[optB86b-vdW on r²SCAN geometries] hexagonal molybdenum carbide MoC (No. 187), Bi solute, rich limits from the elemental reference phases or the onset of spontaneous vacancy formation, neglecting secondary compound phases (remark: the same calculation in r2SCAN missed its lab check): equilibrium activation energy of diffusion by C vacancies, from its most stable site (Mo-rich) = 6.62 eV, equilibrium activation energy of diffusion by C vacancies, from its most stable site (C-rich) = 7.97 eV